Calculated properties

CCCC* → CCC* + C* on Al-terminated γ-TiAl(110) by harmonic transition-state theory on r2SCAN+rVV10//rev-vdW-DF2 (remark: the same calculation in rev-vdW-DF2 missed its lab check on barriers; the surface itself rearranges; the slab's lower magnetic state isn't used) => log10(k_1/s⁻¹), forward step, T = 200 °C 2.5, log10(k_1/s⁻¹), forward step, T = 300 °C 4.4, log10(k_1/s⁻¹), forward step, T = 400 °C 5.7, log10 of the reverse rate constant in s⁻¹ at 300 °C, per site at unit coverages -3.4
dissociation of adsorbed SiFCH3 into adsorbed CH3 and SiF on Si-terminated C49 TiSi2(021) (lattice parameters a < c < b) by harmonic transition-state theory on rev-vdW-DF2 (remark: this method missed its lab check on barriers) => log10(k_1/s⁻¹), forward step, T = 200 °C 0.1, log10(k_1/s⁻¹), forward step, T = 300 °C 2.2, log10(k_1/s⁻¹), forward step, T = 400 °C 3.7, log10 of the reverse rate constant in s⁻¹ at 300 °C, per site at unit coverages -1.3
the reaction CH2CCHC* + O* → CHCCHC* + OH* on Rh(111) by harmonic transition-state theory on rev-vdW-DF2 (remark: this method missed its lab check on barriers) => lg(k_f/s⁻¹) at 200 °C, site-normalised, unit coverages -1.6, lg(k_f/s⁻¹) at 300 °C, site-normalised, unit coverages 1.0, lg(k_f/s⁻¹) at 400 °C, site-normalised, unit coverages 2.9, log10 of the reverse rate constant in s⁻¹ at 300 °C, per site at unit coverages 2.8
SiHF3* → SiHF2* + F* on Ir(211) by harmonic transition-state theory on RPBE//rev-vdW-DF2 (remark: it probably has a faster way to split; DFT didn't follow the whole path; the reactant is unbound in this method, so this means little) => log10(k_1/s⁻¹), forward step, T = 200 °C 1.5, log10(k_1/s⁻¹), forward step, T = 300 °C 3.3, log10(k_1/s⁻¹), forward step, T = 400 °C 4.6
reaction RuO(EtCp)* → Ru(EtCp)* + O* on Ru(10-15) by harmonic transition-state theory on RPBE//rev-vdW-DF2 => log10(k_1/s⁻¹), forward step, T = 200 °C 9.7, log10(k_1/s⁻¹), forward step, T = 300 °C 10.4, log10(k_1/s⁻¹), forward step, T = 400 °C 10.8, log10 of the reverse rate constant in s⁻¹ at 300 °C, per site at unit coverages 1.8
the reaction MoOF3* → MoOF2* + F* on Mo(110) by harmonic transition-state theory on r2SCAN+rVV10//rev-vdW-DF2 (remark: the same calculation in rev-vdW-DF2 missed its lab check on barriers) => log10(k_1/s⁻¹), forward step, T = 200 °C 8.7, log10(k_1/s⁻¹), forward step, T = 300 °C 9.4, log10(k_1/s⁻¹), forward step, T = 400 °C 9.9, log10 of the reverse rate constant in s⁻¹ at 300 °C, per site at unit coverages 6.7
bond-breaking step that turns adsorbed AlHI2 into adsorbed AlHI plus iodine adatom on Al/Co-terminated CoAl(110) by harmonic transition-state theory on optB88-vdW//rev-vdW-DF2 (remark: the same calculation in rev-vdW-DF2 missed its lab check on barriers; an adsorbate has partly split; the barrier may be too low, as DFT didn't follow the whole path) => log10(k_1/s⁻¹), forward step, T = 200 °C 10.9, log10(k_1/s⁻¹), forward step, T = 300 °C 11.1, log10(k_1/s⁻¹), forward step, T = 400 °C 11.3
WO(OH)Cl2* → WO2Cl2* + H* on the Si-terminated tetragonal WSi2(112) surface by harmonic transition-state theory on RPBE//rev-vdW-DF2 (remark: the surface itself rearranges) => log10(k_1/s⁻¹), forward step, T = 200 °C 7.4, log10(k_1/s⁻¹), forward step, T = 300 °C 8.5, log10(k_1/s⁻¹), forward step, T = 400 °C 9.2
Cl* + Si3H8* → HCl* + SiH3SiH2SiH2* on Si-terminated tetragonal MoSi2(112) by harmonic transition-state theory on rev-vdW-DF2 (remark: this method missed its lab check on barriers) => lg(k_f/s⁻¹) at 200 °C, site-normalised, unit coverages -1.8, lg(k_f/s⁻¹) at 300 °C, site-normalised, unit coverages 0.7, lg(k_f/s⁻¹) at 400 °C, site-normalised, unit coverages 2.4, log10 of the reverse rate constant in s⁻¹ at 300 °C, per site at unit coverages 5.4